First-principles data

According to transition-state theory on rev-vdW-DF2//r²SCAN+rVV10 (no better than guessing on published processes), the initial uptake of bis(acetylacetonato)dicarbonylruthenium with no inhibitor on natively oxidised molybdenum (modelled by amorphous MoO3 with 4.1 OH per square nanometre) against amorphous SiO2 with 4.1 OH per square nanometre (precursor gas at 10 Pa) (remark: this method missed its lab check on sticking probabilities; first steps on ideal surfaces, not a film's selectivity; one patch of a glass that a learned potential made; the limits are for a further step that takes 1 s or no time; the slab has a lower form; this approach missed its lab check on selectivity; uptake on SiO2 is rough; uptake on oxidised Mo is rough) has a lower limit of log10 of the uptake rate on oxidised Mo over that on SiO2 (150 °C) of 0.2 and a upper limit of log10 of the uptake rate on oxidised Mo over that on SiO2 (150 °C) of 6.1.